Simulation summary

[PET-OMAD-S (machine-learned potential)] ordered Cd0.25Hg0.75S (P-43m): B0 = 59 GPa